Computed values

Σ99 (557)[1-10] symmetric tilt grain boundary in fcc Rh | r2SCAN + Landauer transport (remark: this method missed its lab check; may not be converged) | area-specific resistance 0.332 fΩ m² | mean electron reflectivity 42.6 % | Landauer–Büttiker conductance per unit area 1.283 ×10¹⁵ S/m²
monoclinic hafnia, H interstitial defect paired with substitutional Si on the Hf site, charge +1, C1 symmetry, local vibrational mode: the 3rd highest of 6, mainly a stretch of O-Si | r²SCAN | fraction of the mode's kinetic energy on one O atom 1.62 Å from the defect Si atom 0.49 | fractional contribution of the defect's silicon atom to the kinetic energy of the mode 0.34 | fraction of the mode's kinetic energy on one O atom 1.64 Å from the defect Si atom 0.09
gas-phase reaction SnMe3 → SnMe2 + Me | CCSD(T)//PBE0-D3(BJ) | bond dissociation enthalpy at 298 K 159.8 kJ/mol
Mn5Si3-type Si3Y5, r2SCAN lattice parameters and atomic positions | LAK | product of bulk resistivity and electron mean free path for current along a, with constant mean free path 47.9 ×10⁻¹⁶ Ω m² | ρλ along the c axis at constant λ 34.0 ×10⁻¹⁶ Ω m² | ρ_0λ from the directionally averaged conductivity in the constant-mean-free-path approximation 42.1 ×10⁻¹⁶ Ω m²
F atom adsorbed on the clean Ag(111) surface, θ = 0.87 nm⁻² | r2SCAN+rVV10 | shortest F-Ag bond length between adsorbate and surface 2.29 Å
polar Pca2₁ Hf0.5Zr0.5O2 containing Ca on 6.25% of cation sites together with compensating O-site vacancies on 3.12% of O sites, (111) film, +2% biaxial strain, Hf15Zr15Ca2O62 SQS cell, single domain, axis 1 = long axis, axis 3 ∥ P (fluorite reference) | r²SCAN (remark: not checked against measurements) | out-of-plane d33,f of a substrate-clamped film 3.09 pm/V
amorphous SiO2 surface model (OH coverage = 4.1 nm⁻²), band of the antisymmetric Mo-Cl stretch of Cl bonded to Mo (mixed with the skeletal bend at Mo bonded to four Cl and two O; skeletal bend at Si bonded to four O; 2 modes per cell) at the reacting site before the step O-H* + O-MoCl4* → (O)2MoCl3* + HCl (earlier: MoCl5 binds at O-H and loses Cl as HCl), computational cell 1.5 nm² in area | PBEsol (remark: one small patch, and a learned potential made the glass) | avg. bond length (stretching bonds) 2.340 Å
unsupported 3-cation-layer Hf0.5Zr0.5O2 (111) slab cleaved from the centrosymmetric orthorhombic Pbcn phase, pristine surface, alternating planes of hafnium and zirconium, indexed using lattice parameters 4.9, 5.7 and 5.2 Å | PBEsol on r2SCAN+rVV10 geometries (remark: not checked against measurements; it may have no barrier to the lower form; only metastable) | specific surface energy (mean of both faces) 1.29 J/m² | energy with respect to the bulk monoclinic (P21/c) phase 792.9 meV per cation | absolute value of the vacuum-level discontinuity across the film 0.08 eV